DFT results

formula; space group; system; method; remark; result
PdTi2Te4; C2/m; -; DFT (PBEsol); -; density of states within about 0.2 eV of the Fermi level 0.731 states/eV per atom
AuCuS; Cmcm; cell parameters taken from AgCuS; DFT (PBEsol); -; density of states within about 0.2 eV of the Fermi level 0.071 states/eV per atom
Ag3NO3Se; R3c; -; vdW-DF-cx; -; mean electron mass 0.51 m_e
WNi5Al4; P4/mmm; biaxial ε_∥ = -3%, (001) plane; PET-MAD-S 1.6 (machine-learned potential); -; volume 11.8 Å³/atom
La2Zn5Sn3; P-4m2; -; DFT-LDA; doubtful: it includes the strain energy of another functional's geometry; energy of formation -0.30 eV/atom
LaSrZn2Sn2; P-3m1; -; DFT (PBEsol); -; energy of formation -0.61 eV/atom
SrGeF; R-3m; -; DFT (PBEsol); -; "elastic constant C13 33.93 GPa; elastic constant C33 95.46 GPa; elastic constant C44 40.39 GPa; Poisson's ratio (Hill average) 0.247; longitudinal speed of sound in a polycrystal 4.723 km/s; transverse speed of sound in a polycrystal 2.738 km/s"
MgZnHg4S2Se4; Cm; -; PET-OMat-S (machine-learned potential); -; volume 27.4 Å³/atom
CrNi; Pm-3m; -; r²SCAN-L; -; net moment 0.00 μB/atom
Mg2Pd6B; Fm-3m; -; WC; -; calculated band gap 0.00 eV
SbGaO3; Cm; -; OFR2; -; hole mass (harmonic mean over directions) 1.400 m_e
HfTiSe4; C2/m; -; SCAN+rVV10; doubtful: it includes the strain energy of another functional's geometry; energy of formation -1.36 eV/atom